Calculations on MgScCu2 (space group Fm-3m) (+2% biaxial strain in the (111) plane, other dimensions held) with OFR2 yield a near-Fermi-level density of states (DOS, window half-width ≈ 0.2 eV) of 0.672 states/eV per atom, an average band velocity magnitude at E$_F$ of 5.050 10⁵ m/s, a ΔE vs. the undeformed cell of 7.167 meV/atom and a direction-averaged in-plane stress σ$_{ip}$ (positive for tension) of 3.985 GPa.
With rVV10, we obtain for LiReCl$_6$ (space group C2/m, #12) a near-Fermi-level density of states (DOS, window half-width ≈ 0.2 eV) of 0.509 states/eV per atom, an electron spin polarization in an energy window around E$_F$ of 99.98 %, a polycrystalline shear modulus in the Voigt-Reuss-Hill approximation of 9.75 GPa, a modulus of elasticity (Hill average) of 24.97 GPa and a Hill-averaged Poisson ratio of 0.281.